We ran ωB97M-V/SMD//B3LYP-D4 on the aqueous GeH2(OH)-SGeH3 + OH⁻ reaction (Ge–S cleavage, GeS2 cluster model) (3 further explicit waters, etchant at 1 mol/L, associative path) (remark: this method missed its lab check; no saddle was found, so a constrained structure stands in for it) and found that its ΔG‡(TS2) with respect to the separated reactants for Ge–S bond scission at 25 °C is 36.5 kJ/mol.

When formation of cyclo[C(CH2CH3)CH2CH2CHCH]* and H* from cyclo[C(CH2CH3)CH2CH2CH2CH]* on the Ru(10-11) facet is calculated with harmonic transition-state theory on rev-vdW-DF2 (remark: this method missed its lab check on barriers), the decadic logarithm of the forward rate coefficient in s⁻¹ at 200 °C is 11.7, the decadic logarithm of the forward rate coefficient in s⁻¹ at 300 °C is 11.9, the decadic logarithm of the forward rate coefficient in s⁻¹ at 400 °C is 12.1, the log10(k_rev/s⁻¹) at 300 °C, per site at unit coverages is 5.0 and the log10 of the fraction of gas-phase collisions with the surface that lead to reaction at 300 °C is 0.0.

When interstitial F in amorphous In-Zn oxide (In:Zn = 1:3) (charge -1, as a fluoride ion, with F bonded to Zn at 2.09 Å, Zn at 2.10 Å, Zn at 2.21 Å) is calculated with DFT (r2SCAN) (remark: a learned potential made the glass), the maximum harmonic wavenumber ν̃_max of the defect atoms, host held fixed is 320 cm-1 and the Bader charge q_Bader of that F is -0.81 e.

When a Ru interstitial (Ru_i) in α-quartz GeO2 is calculated with DD-RSH-CAM (remark: a lower state may be missing; less sure for a partly filled d or f shell; the carriers may be the host's own; a charge may not be stable; the host's gap may be too wide; this method missed its lab check), the (4+/3+) CTL above the VBM is 1.60 eV and the (4+/3+) CTL below the CBM is 7.06 eV.